monoclinic Al2CuY in C2/m, monoclinic, lanthanum-for-yttrium substitution (20-fold site), site fraction 1/9 by HSE06 → density of states within about 0.4 eV of the Fermi level 0.427 states/eV per atom
hexagonal Sc3Zr in P6_3/mmc, hexagonal, (0001) face, 7.6-Å-thick slab by r2SCAN → mean distance to the nearest neighbour 3.118 Å, distance between the film's outermost nuclei 5.006 Å, shortest distance between two atoms 3.094 Å
tetragonal Br4HgLi2 in P-42m, tetragonal, neutral bromine monovacancy, pure-element reservoirs, 28-atom supercell by PBEsol → formation energy 2.5 eV
monoclinic Hf4S3Se4Te in Pm, monoclinic by HSE06+D3(BJ) → calculated widest gap near the Fermi level 0.477 eV, calculated gap between filled and empty levels 0.477 eV
tetragonal ScSiTi in P4/nmm, tetragonal, vanadium-for-titanium substitution, site fraction 1/8 by AM05 (remark: doubtful: it includes the strain energy of another functional's geometry) → substitution energy 0.2 eV
orthorhombic AlIn2Rh in Pnma, orthorhombic by r2SCAN → density of states within about 0.4 eV of the Fermi level 0.350 states/eV per atom
rhombohedral B2CLa in R-3m, rhombohedral, yttrium-for-lanthanum substitution (3-fold site), site fraction 1/6 by PBEsol → density of states within about 0.4 eV of the Fermi level 0.286 states/eV per atom
trigonal C2Ga2MnTa3 in P3m1, trigonal by PBEsol → largest spin moment on one atom 1.084 μB
monoclinic Ge3Si2Sn in P2_1, monoclinic, bismuth-for-tin substitution, site fraction 1/4 by HSE06 (remark: doubtful: it includes the strain energy of another functional's geometry) → substitution energy 1.2 eV
Co2PtAl3 in P4/mmm by PBEsol → bulk modulus 198 GPa
tetragonal Se3Y4Zn in I4/mmm, tetragonal, neutral selenium monovacancy (site 1 of 2), 32 atoms/cell by r²SCAN+SOC → density of states within about 0.4 eV of the Fermi level 0.499 states/eV per atom
1T-HfTe2 in P-3m1, Pb substituting for Hf, 1 in 9 by rVV10 → density of states within about 0.4 eV of the Fermi level 0.350 states/eV per atom
In5Sn2Bi5 in C2/m by BEEF-vdW → density of states within about 0.4 eV of the Fermi level 0.515 states/eV per atom
orthorhombic Al6As3GaP4 in Imm2, orthorhombic by r2SCAN → lattice constant a 3.935 Å, lattice constant b 27.54 Å, lattice constant c 5.555 Å
monoclinic AsIrTe in P2_1/c, monoclinic, neutral arsenic-on-tellurium antisite, pure-element reservoirs, 24-atom supercell by optB88-vdW (remark: doubtful: it includes the strain energy of another functional's geometry) → formation energy 0.0 eV
Pd2Sn2Te7Se in P1 by HSE06 (remark: doubtful: it includes the strain energy of another functional's geometry) → energy of mixing from PdSnSe4 and PdSnTe4 in the P21/c structure -2.857 meV/atom